| Crystal | Space group | System | Functional | Remark | Result |
|---|---|---|---|---|---|
| CH3CHOH adsorbed on Ru(0001) precovered with 2.5 acac per nm² | - | 1.59 nm² cell, acac: acetylacetonate | r2SCAN+rVV10//rev-vdW-DF2 | the same calculation in rev-vdW-DF2 missed its lab check on clean surfaces | formation energy w.r.t. CH4(g) + H2O(g) + H2(g) 1.52 eV |
| near-interfacial H_i defect in an a-Al2O3/a-Si3N4 stack | - | within amorphous Si3N4, 1.1 Å off interface 2, attached to 1 O in charge state q = +1, to 1 Al and 1 Si in charge state q = -1, electron chemical potential at the VBM of a-Si3N4, H2 molecules as reference | DFT-r2SCAN | one site in one model; not checked against measurements | formation energy for a defect charge of 0 1.39 eV; formation energy for a defect charge of -1 1.98 eV |
| near-interfacial O_i defect in an a-HfO2/a-SiO2 stack | - | 1.3 Å into the amorphous HfO2 from interface 1, bonded to 3 Hf at charge +1, bonded to 1 Hf + 1 Si at charge -2, Fermi level at the VBM of amorphous HfO2, against O2 molecules | DFT-HSE06 | one site in one model; includes a wider rearrangement of the stack; not converged with the cell's size; its depth differs with its charge; not checked against measurements | formation energy for a defect charge of -1 3.47 eV; formation energy for a defect charge of -2 4.50 eV |
| V_O near the amorphous-Al2O3/SnO(001) interface | - | site with bonds to 3 Al in the amorphous Al2O3 layer, 1.5 Å from interface 2, E_F at the top of the SnO valence band, with respect to O2 molecules | r2SCAN+rVV10 | one site in one model; a lower structure may be missing; not checked against measurements | formation energy for a defect charge of +2 7.82 eV |
| interstitial O near the interface of Al2O3 on cation-terminated In0.5Ga0.5As(001) | - | 0.7 Å into the In0.5Ga0.5As from interface 2, the lower cation-terminated (001) face of In0.5Ga0.5As against Al2O3, bonded to 1 As + 1 In at charge +2, bonded to 1 Al + 1 Ga + 1 In at charge -2, Fermi level at the VBM of In0.5Ga0.5As, against O2 molecules | HISS | one site in one model; includes a wider rearrangement of the stack; the defect moves or rebonds away from this site; not converged with the cell's size; its depth differs with its charge; not checked against measurements | formation energy for a defect charge of -1 -0.24 eV |
| SiHOCH(CH3)2 adsorbed on Si/Ti-terminated Ti5Si3(0001) | - | - | optB88-vdW//rev-vdW-DF2 | the same calculation in rev-vdW-DF2 missed its lab check; the program warned about an electronic state | formation energy referenced to gas-phase CH4, H2O, SiH4 and H2 -0.64 eV |
| Al3Ru2 | I4/mmm | neutral ruthenium-site vacancy, chemical potentials bounded by the elemental phases or spontaneous vacancy formation, competing compounds not considered | PBEsol on r2SCAN geometries | not checked against measurements | defect formation energy (Ru-rich) 2.42 eV; defect formation energy (Al-rich) 0.74 eV |
| Ti(N(CH3)2)3Cp adsorbed on Si-terminated C54-TiSi2(111) precovered with 3.3 N(CH3)2 per nm² | - | 1.82 nm² cell | rev-vdW-DF2 | this method missed its lab check on clean surfaces | formation energy E_f with respect to Ti(N(CH3)2)3Cp(g) -0.69 eV |